binary-encounter-Bethe (BEB) theory on Hartree-Fock orbitals with an ωB97M-V threshold run on gaseous HI, name: hydrogen iodide (remark: not checked against measurements) finished: maximum total EI cross section = 5.96 Å², electron impact energy at maximum σ_ion = 54 eV
binary-encounter-Bethe (BEB) theory on Hartree-Fock orbitals with an ωB97M-V threshold run on gaseous Zn(EtCp), name: (ethylcyclopentadienyl)zinc (remark: not checked against measurements) finished: maximum total EI cross section = 18.9 Å², electron impact energy at maximum σ_ion = 74 eV
binary-encounter-Bethe (BEB) theory on Hartree-Fock orbitals with an ωB97M-V threshold run on gaseous SiMe2, name: dimethylsilicon (remark: not checked against measurements) finished: maximum total EI cross section = 9.86 Å², electron impact energy at maximum σ_ion = 64 eV
binary-encounter-Bethe (BEB) theory on Hartree-Fock orbitals with an ωB97M-V threshold run on gaseous IrH(PF3)3, name: hydridotris(trifluorophosphine)iridium (remark: not checked against measurements; Hartree-Fock's electronic state may differ from DFT's) finished: maximum total EI cross section = 20.2 Å², electron impact energy at maximum σ_ion = 105 eV